Simulation summary

## Si3N4 on the polar faces of GaN, N atom (bonded to 1 H at 1.01 Å and 3 Ga at 1.95 to 1.97 Å; bonded to the added H; 6.2 Å into the GaN from the interface at the N face (000-1) of GaN) at interstitial H (charge +1; 5.2 Å into the GaN from the interface at the N face (000-1) of GaN) in a stack
PBEsol ΔSCF on HSE06 geometries results
remark: atoms' shifts narrowly missed their lab check; one small model of the interface
core-level N 1s binding-energy shift (relative to the same atom without the defect): 1.12 eV
initial-state part of the N 1s shift (relative to the same atom without the defect): 0.79 eV
final-state (screening) part of the N 1s shift (relative to the same atom without the defect): 0.33 eV